First-principles data

Crystal  System  Functional  Remark  Result
Hf0.5Zr0.5O2:Ca (Pca2₁, 3.12% cation-site substitution, 1.56% of O sites vacant for charge balance)  (111) epitaxial film, biaxial strain of +3%, alloy modelled by one Zr16Hf15CaO63 SQS, spatially uniform switching by oxygen transit through the metal planes, via Pbcm  HSE06 on r2SCAN+rVV10 geometries  not checked against measurements  switching barrier 184.7 meV per formula unit
HfO2 in space group Pca2₁ (No. 29)  coherent (nucleation-free) switching via the tetragonal phase, (001) film, -1% biaxial strain  LDA  not checked against measurements  switching barrier 81.5 meV per formula unit; spontaneous polarization (half the charge switched along c) 59.6 μC/cm²
wurtzite-type Al0.67Sc0.33N with boron substituted on 16.7% of the cation sites  (0001) film, -2% biaxial strain, one Al24Sc16B8N48 SQS, lowest-barrier unconstrained switching path found, 48 f.u.  HSE06 on r2SCAN+rVV10 geometries  not checked against measurements  switching barrier 57.8 meV per formula unit
wurtzite Al0.75Sc0.25N with Hf on 8.33% of the cation sites and C on 8.33% of the anion sites  stress-free, one quasi-random Al32Sc12Hf4C4N44 cell, uniform polarization reversal through the layered hexagonal structure  PBEsol  not checked against measurements  switching barrier 64.4 meV per formula unit; energy of the reversed state relative to the start, with the dopants left in place 17.3 meV per formula unit; spontaneous polarization (half the charge switched along c) 99.6 μC/cm²